Computed values

Task: estimate the r2SCAN result for K7LiO4 (potassium lithium oxide) [P-43m] (remark: doubtful: the cell and its end members may not have kept one structure).
Answer: enthalpy of mixing ΔH_mix from the Fm-3m end members Li2O and K2O 119.5 meV/atom

Q: What does PBEsol+D3(BJ) give for K5Li3O4 (potassium lithium oxide) [P-43m] (remark: doubtful: it includes the strain energy of another functional's geometry)?
A: The enthalpy of mixing ΔH_mix from the Fm-3m end members Li2O and K2O is 328.1 meV/atom.